CFCOH adsorbed on Ru(0001) by rev-vdW-DF2 => shortest bond from adsorbate C to surface Ru 2.02 Å, O-H bond length within the adsorbate 0.98 Å, O-C bond length within the adsorbate 1.34 Å, C-C bond length within the adsorbate 1.42 Å, C-F bond length within the adsorbate 1.37 Å
gaseous SeH(NH2), name: amidohydridoselenium by binary-encounter-Bethe (BEB) theory on Hartree-Fock orbitals with an ωB97M-V threshold (remark: not checked against measurements) => total electron-impact ionization cross section at 70 eV 7.09 Å², total electron-impact ionization cross section at 100 eV 6.73 Å², total electron-impact ionization cross section at 200 eV 5.15 Å², total electron-impact ionization cross section at 500 eV 2.94 Å², total electron-impact ionization cross section at 1000 eV 1.76 Å²
the reaction Al(acac)I* → AlI* + acac* on Al/Ir-terminated IrAl(110), acac: acetylacetonate by harmonic transition-state theory on rev-vdW-DF2 (remark: this method missed its lab check on barriers; DFT didn't follow the whole path) => log10 of the forward rate constant in s⁻¹ (200 °C) -1.6, log10 of the forward rate constant in s⁻¹ (300 °C) 1.0, log10 of the forward rate constant in s⁻¹ (400 °C) 2.8, log10 of the backward rate constant in s⁻¹ (300 °C, per site at unit coverages) 8.5
a free-standing (100) film of 6 cation layers cut from rutile (P42/mnm) TiO2, at +2% biaxial strain, bare by r2SCAN+rVV10 (remark: not checked against measurements; the k-mesh can miss a band edge) => electron affinity (from the bulk band edge, mean of both faces) 5.43 eV
ligand dissociation step AlH(Me-amd)(ad) → AlH(ad) + Me-amd(ad) on rhodium (111), Me-amd: N,N'-dimethylacetamidinate by r2SCAN+rVV10//rev-vdW-DF2 (remark: this method puts whole depositions too far uphill; the slab's lower magnetic state isn't used) => reaction energy (each species adsorbed separately) 0.72 eV
reaction MoOCl4(g) + SiHCl3(g) → MoO(SiCl3)Cl3(g) + HCl(g) by r2SCAN-D4//ωB97X-D3(BJ) (ωB97X-V for some structures) (remark: not checked against measurements) => activation enthalpy at 298 K (from separated reactants, singlet path) 127.3 kJ/mol
amorphous InGaZnO4 with 6.9 OH per nm², reaction O-Hf(NMe2)3* + H2O → O-Hf(NMe2)2(OH)* + HNMe2 (co-reactant's ligand exchange; following O-H* + Hf(NMe2)4 → O-Hf(NMe2)3* + HNMe2; the grafted Hf is bonded to one O and one OH of the surface), 1.16 nm² cell by HSE06-D3(BJ)//r2SCAN+rVV10 (remark: not checked against measurements; one patch of a glass that a learned potential made; other bonds change too) => reaction energy (from the separated reactants to the separated products) -0.89 eV, reaction energy (from the separated reactants to the adsorbed products, before desorption) -1.67 eV, desorption energy of the gaseous product 0.78 eV
the aqueous cleavage of the Ge-O bond of Ge(OH)2F-OGe(OH)3 (a cluster model of GeO2) by HF2⁻, 3 further explicit waters, etchant at 1 mol/L, associative path by PBE0-D3(BJ)/SMD//B3LYP-D4 (remark: this method missed its lab check; the change with temperature is unreliable) => log10 of the Eyring rate per bond in s⁻¹ (80 °C, 1 mol/L of etchant) 7.0
clean α-Al2O3(0001) slab, surface Al atom (bonded to 3 O, and to N of the adsorbate; 0.3 Å above the adsorbate-free surface's top heavy atom; one of 2 alike) beside reacted ZrCp(NMe2)3 (split into C6H18N3Zr (on Al and O) and C5H5 (on Al)), coverage 0.73 per nm² by r2SCAN ΔSCF on r2SCAN+rVV10 geometries (remark: its lab check passed, but had no case like this; its calibration, in a metal, may not carry over; other products may be lower) => core-level Al 2p3/2 binding energy (from the vacuum level of the adsorbate-free surface, calibrated to one measured line) 78.17 eV
the reactant complex of the gas-phase reaction MoO2Br2 + Si(OH)(CH3)(OSiH3)2 → MoO(OSi(CH3)(OSiH3)2)(OH)Br2, singlet; second reactant: a molecular model of a silanol beside a methyl; surface modeled: a low-k organosilicate by PBE0-D3(BJ)//ωB97X-D3(BJ) (remark: not checked against measurements) => enthalpy at 298 K relative to the separated reactants -42.7 kJ/mol
amorphous In-Zn oxide (In:Zn = 5:1), In atom (bonded to 6 O; 3.65 Å from the defect) at an O vacancy holding two H (charge 0; as two H on metals; the missing O was bonded to 3 In; nearest metals In at 2.0 Å, In at 2.1 Å, In at 2.3 Å, In at 2.8 Å and In at 3.3 Å) by LAK on r2SCAN geometries (remark: such values missed their lab check, which had only other elements; a learned potential made the glass; the sign means little, as η is near 1) => quadrupole coupling C_Q of ¹¹⁵In -194 MHz
Pt_5 on clean AlN(10-10), unreacted with the surface by rev-vdW-DF2 (remark: the same calculation in r2SCAN+rVV10 missed its lab check; a larger cell may hold a lower, longer shape) => energy of the heaped or upright form less the flat-lying form 0.21 eV
baddeleyite-type hafnium dioxide, Cr incorporated on the Hf sublattice (Cr_Hf), net spin 3 μB at charge -1 and 4 μB at charge -2 by HSE (remark: such values missed their lab check) => relaxation energy (charge -1, from the geometry of charge -2) 2.12 eV, relaxation energy (charge -2, from the geometry of charge -1) 1.34 eV
interstitial H near the interface of SiO2 on Si0.75Ge0.25(001) strained to Si, 1.9 Å into the amorphous SiO2 from interface 2, bonded to 1 O at charge +1, bonded to 1 Si at charge -1 by r²SCAN (remark: one site in one model; a metastable level in HSE06; a lower state of another sort isn't counted; the H stays a proton, with its electrons on the stack's own atoms; its depth differs with its charge; the same calculation in HSE06 missed its lab check) => transition level above valence band of Si0.75Ge0.25 (0/-1) 0.14 eV
4H-carborundum, Mn incorporated on the Si sublattice (Mn_Si), 4H polytype, charge -1, spin 2, on the quasi-cubic site of Si, about Cs symmetry, nucleus: C with 3 Si at 1.83 to 1.87 Å and 1 Mn at 2.01 Å, 2.01 Å from the atom with the most spin by HSE => isotropic ¹³C hyperfine coupling a -10.5 MHz, axial ¹³C hyperfine coupling b (A∥ = a + 2b) -1.49 MHz, net spin on the atom (in its Voronoi cell) -0.042 electrons, net s spin on the atom (in its PAW sphere) -0.007 electrons, net p spin on the atom (in its PAW sphere) -0.045 electrons
Rh80O20 with an amorphous structure, melt-quenched by r2SCAN on PBEsol geometries (remark: a learned potential made the glass) => rough share of the projected density of states at the Fermi level (on Rh) 97 %, rough share of the projected density of states at the Fermi level (on O) 3 %
β-Si3N4(0001) with 6.0 OH and 6.0 NH per nm², after replacing 2.0 OH per nm² by F, reaction OH(surface) + HF(g) → F(surface) + H2O(g), 1.50 nm² cell by r2SCAN+rVV10 (remark: not checked against measurements; the starting surface has a lower form) => mean reaction energy (from zero up to this coverage) -0.40 eV, mean reaction energy (from 0.7 per nm² up to this coverage) -0.43 eV
gaseous Rh(C2H4)(SiH3)2(acac), acac: acetylacetonate by ωB97X-D3(BJ) => dipole moment 3.49 D
substrate-free ZrO2 film with a thickness of 8 cation layers, cut parallel to the (011) plane of the polar Pca21 crystal, polar axis c, at +3% biaxial strain, bare, faces named by its polarization as cut by r2SCAN on r2SCAN+rVV10 geometries (remark: not checked against measurements; the film left that phase as it relaxed, and what it became depends on the search) => excess energy per surface area (mean of both faces, relative to the equally strained crystal) 1.314 J/m², energy relative to the bulk monoclinic (P21/c) phase without strain 510.6 meV per cation, vacuum level at the polarization's positive face minus that at its negative face 0.00 eV
clean W(110), MoCl5 adsorbed on a full inhibitor layer of 3-hexyne (bound by hexyne → C6H9* + ½ H2; 3.4 per nm²), less one molecule per cell,, 1.48 nm² cell by optB88-vdW//r2SCAN+rVV10 (remark: not checked against measurements) => molecular adsorption energy (negative if bound) -4.21 eV
gas-phase reaction [In(NH2)]2 → 2 In(NH2) by PBE0-D3(BJ) (remark: not checked against measurements) => dissociation enthalpy at 298 K 119.0 kJ/mol, reaction entropy at 298 K and 1 bar 165 J/(mol K)
atomic Cl adsorbed on GaN(0001), with NH2 on three in four of the top Ga atoms and NH3 on the rest, coverage 0.95 per nm² by RPBE-D3//r2SCAN+rVV10 (remark: not checked against measurements; the slab has an unscreened polarization field) => adsorption energy (negative if bound) -1.29 eV, adsorption energy (against half a free Cl2 molecule) 0.01 eV
pair of neutral Be and Lu atoms in vacuum, lowest electronic state found, spin-unrestricted by scalar-relativistic r2SCAN => net number of unpaired spins (1.6 Å apart) 1, net number of unpaired spins (1.8 Å apart) 3, net number of unpaired spins (2 Å apart) 3, net number of unpaired spins (2.2 Å apart) 3
initially clean InP(110) after adsorption of 4.1 F atoms per nm², reaction HF(g) → F(surface) + 1/2 H2(g), 1.47 nm² cell by rev-vdW-DF2//r2SCAN+rVV10 (remark: r2SCAN+rVV10 missed its lab check on metals; a rebuilt layer, which a real surface needn't reach) => mean reaction energy (from zero up to this coverage) -0.57 eV